Simulation summary

With PET-OMat-S (machine-learned potential), we obtain for Pd4CoNi [P4/nmm, No. 129] a formation energy of 0.00 eV/atom.